DFT results

We ran MACE-MPA-0 (machine-learned potential) on α-gallium sesquioxide and found that its energy difference ΔE with respect to the C2/m phase is 28.20 meV per atom. We ran PBEsol on hexagonal TiO (titanium(II) oxide) (space group P-6m2) and found that its energy difference ΔE with respect to the C2/m phase is 31.29 meV per atom. When NiFe (space group Pm-3m) is calculated with PET-OMat-S (machine-learned potential), the energy difference ΔE with respect to the C2/m phase is 99.55 meV per atom. When hexagonal gadolinium sesquioxide is calculated with r²SCAN (remark: doubtful: it includes the strain energy of another functional's geometry), the energy difference ΔE with respect to the C2/m phase is 10.38 meV per atom. When tetragonal Ta2S5 (space group I4/mmm) is calculated with rSCAN (remark: doubtful: it includes the strain energy of another functional's geometry), the energy difference ΔE with respect to the C2/m phase is 188.1 meV per atom. When rhombohedral PdNi (space group R-3m) is calculated with rSCAN (remark: doubtful: it includes the strain energy of another functional's geometry), the energy difference ΔE with respect to the C2/m phase is 23.32 meV per atom. We ran LDA on hexagonal zinc metatitanate (remark: doubtful: it includes the strain energy of another functional's geometry) and found that its energy difference ΔE with respect to the C2/m phase is -123.8 meV per atom. When orthorhombic Mg3ZnO4 (space group Cmmm) is calculated with revPBE+D3 (remark: doubtful: it includes the strain energy of another functional's geometry), the energy difference ΔE with respect to the C2/m phase is 0.90 meV per atom. When cubic zirconium(IV) oxide is calculated with r²SCAN (remark: doubtful: it includes the strain energy of another functional's geometry), the energy difference ΔE with respect to the C2/m phase is -34.71 meV per atom. When B2 CoFe is calculated with PW91 (remark: doubtful: it includes the strain energy of another functional's geometry), the energy difference ΔE with respect to the C2/m phase is -44.48 meV per atom. When cubic AlCu (space group Pm-3m) is calculated with PBEsol (remark: doubtful: it includes the strain energy of another functional's geometry), the energy difference ΔE with respect to the C2/m phase is 67.90 meV per atom. We ran MACE-MPA-0 (machine-learned potential) on rhombohedral NaIn (space group R-3m) and found that its energy difference ΔE with respect to the C2/m phase is 28.41 meV per atom. We ran PET-OMAD-S (machine-learned potential) on cubic Bi (elemental bismuth) (space group Fm-3m) (remark: doubtful) and found that its energy difference ΔE with respect to the C2/m phase is 127.8 meV per atom. When Ta2O5 (space group C2/m) (started as C2) is calculated with PBE, the energy difference ΔE with respect to the C2/m phase is 0.00 meV per atom. We ran r²SCAN on rhombohedral AlSn (space group R-3m) (remark: doubtful: it includes the strain energy of another functional's geometry) and found that its energy difference ΔE with respect to the C2/m phase is 113.1 meV per atom. We ran LDA on gray elemental selenium (remark: doubtful: it includes the strain energy of another functional's geometry) and found that its energy difference ΔE with respect to the C2/m phase is -44.23 meV per atom. When rhombohedral PbSnS2 (space group R-3m) is calculated with rev-vdW-DF2, the energy difference ΔE with respect to the C2/m phase is -0.07 meV per atom. When BiSe2 (space group P63/mmc) is calculated with SCAN (remark: doubtful: it includes the strain energy of another functional's geometry), the energy difference ΔE with respect to the C2/m phase is 270.6 meV per atom. We ran LAK on ferroelectric lithium metaniobate (initial space group Cc) (remark: doubtful: it includes the strain energy of another functional's geometry) and found that its energy difference ΔE with respect to the C2/m phase is -83.02 meV per atom. We ran revPBE on trigonal MgZnO2 (space group P3m1) (remark: doubtful: it includes the strain energy of another functional's geometry) and found that its energy difference ΔE with respect to the C2/m phase is -62.21 meV per atom. We ran PBEsol on LiNbO3-type ZnSnO3 (space group R3c) and found that its energy difference ΔE with respect to the C2/m phase is -36.58 meV per atom. When cubic TaTe2 (tantalum(IV) telluride) (space group Pa-3) is calculated with PET-OMAD-S (machine-learned potential) (remark: doubtful: it includes the strain energy of another functional's geometry), the energy difference ΔE with respect to the C2/m phase is 445.7 meV per atom. We ran PBE on cubic BiI (bismuth(I) iodide) (space group Pm-3m) (remark: doubtful: it includes the strain energy of another functional's geometry) and found that its energy difference ΔE with respect to the C2/m phase is 567.8 meV per atom. When rhombohedral Al2O3 (aluminum(III) oxide) (space group R-3) is calculated with PET-MAD-S 1.6 (machine-learned potential), the energy difference ΔE with respect to the C2/m phase is 56.96 meV per atom. We ran PBE on rutile (titanium(IV) oxide) (remark: doubtful: it includes the strain energy of another functional's geometry) and found that its energy difference ΔE with respect to the C2/m phase is 36.55 meV per atom. We ran optB86b-vdW on hexagonal NbTi3O8 (space group P6_3mc) (remark: doubtful: it includes the strain energy of another functional's geometry) and found that its energy difference ΔE with respect to the C2/m phase is 85.40 meV per atom. We ran WC on cubic TiMo (space group Pm-3m) (remark: doubtful: it includes the strain energy of another functional's geometry) and found that its energy difference ΔE with respect to the C2/m phase is -124.9 meV per atom. When B20 cobalt monogermanide is calculated with PW91 (remark: doubtful: it includes the strain energy of another functional's geometry), the energy difference ΔE with respect to the C2/m phase is 20.69 meV per atom. We ran PET-OMat-S (machine-learned potential) on cubic VO2 (vanadium(IV) oxide) (space group Fm-3m) and found that its energy difference ΔE with respect to the C2/m phase is 187.7 meV per atom. We ran PBEsol on 6H-SiC (space group P63mc) (started as P63mc) and found that its energy difference ΔE with respect to the C2/m phase is -674.6 meV per atom. When alumotantite (aluminum orthotantalate) is calculated with MACE-MPA-0 (machine-learned potential), the energy difference ΔE with respect to the C2/m phase is 12.79 meV per atom. We ran rigid-ion Morse (force field) on geikielite (MgTiO3) (space group R-3) and found that its energy difference ΔE with respect to the C2/m phase is -46.63 meV per atom.